We ran SCAN on MgLaScO₄ (I4mm) (on the lattice of MgLaLuO4) and found that its mean electron mass is 0.65 m_e.
We ran GGA-PBE on alpha-calcium pentafluoroaluminate (+3% shear strain between [001] and [010]) and found that its mean electron mass is 0.57 m_e.
We ran GGA-PBEsol on InGaAl₂P₄ (Pm) (+1.5% uniaxial strain along [010], other dimensions held) and found that its mean electron mass is 0.27 m_e.
We ran DFT-LDA on a sheet of ZnBi2Te4 (+1.2% biaxial strain in its plane) and found that its mean electron mass is 0.22 m_e.
We ran DFT-LDA on ordered Ga₀.₅Al₀.₅P (P3m1) (-1.2% biaxial strain in the (11-20) plane) (remark: doubtful) and found that its mean electron mass is 0.28 m_e.
When Zn₃GaAlO₆ (R3m) (-3% uniaxial strain along [0001]) is calculated with GGA-PBE, the mean electron mass is 0.24 m_e.
We ran GGA-PBE on In₃Ga₄AlAs₈ (Pm) (on the lattice of In3Ga4AlP8) and found that its mean electron mass is 0.05 m_e.
When SnZnS2 (R3m) is calculated with DFT-LDA, the mean electron mass is 0.41 m_e.
We ran GGA-PBE on BaCaHf2O6 (P4/mmm) and found that its mean electron mass is 0.50 m_e.
We ran mBJ on ordered CdS₀.₈Se₀.₂ (R3m) (at 6 GPa) and found that its mean electron mass is 0.23 m_e.
We ran PBE+D4 on Sb₂O₃ (diantimony trioxide) (Fdd2) (on the lattice of Au2O3) and found that its mean electron mass is 0.27 m_e.
When Sr₄ZrTi₃O₁₂ (Pmmm) (+0.5% biaxial strain in the (010) plane) is calculated with r²SCAN, the mean electron mass is 0.67 m_e.
We ran optB88-vdW on LiCuCl₂ (P4/mmm) and found that its mean electron mass is 0.35 m_e.
When TiSi2O6 (C222) (on the lattice of SnSi2O6) is calculated with GGA-PBE, the mean electron mass is 3.08 m_e.
When CsBiF₄ (R3̄m) is calculated with GGA-PBEsol (remark: doubtful), the mean electron mass is 1.23 m_e.
We ran GGA-PBE on ordered Sr₀.₅Ca₀.₅O (R3̄m) and found that its mean electron mass is 0.55 m_e.
When SiO₂ (silicon(IV) oxide) (Cc) (+3.6% shear strain between [100] and [010]) is calculated with GGA-PBEsol, the mean electron mass is 0.56 m_e. In experiments on SiO2 (amorphous), the electron mass is 0.5 m_e (film, tunnelling effective mass, thermally grown thin oxide, Fowler-Nordheim tunnelling).
When Pb3As2O8 (C2) is calculated with GGA-PBE, the mean electron mass is 1.24 m_e.
We ran WC on Li₄Ti₂PbSiO₁₀ (P4̄m2) (on the lattice of Li4Ti2SiGeO10) and found that its mean electron mass is 2.54 m_e.
We ran DFT-LDA on ordered W₀.₂₅Mo₀.₇₅S₂ (P6̄m2) and found that its mean electron mass is 0.61 m_e.
When ScB5N6 (P-62m) is calculated with PBE+D3(BJ), the mean electron mass is 0.65 m_e.
When BaSrZrTiO6 (Pmm2) (+4.5% biaxial strain in the (001) plane, other dimensions held) is calculated with rSCAN, the mean electron mass is 0.92 m_e.
When ordered Hf₀.₅Ti₀.₅O₂ (Pmn2₁) (at 2 GPa) is calculated with GGA-PBE (remark: doubtful), the mean electron mass is 1.69 m_e.
We ran GGA-PBE on ordered Mg₀.₂Zn₀.₈S (R3m) (+1.5% biaxial strain in the (0001) plane) and found that its mean electron mass is 0.18 m_e.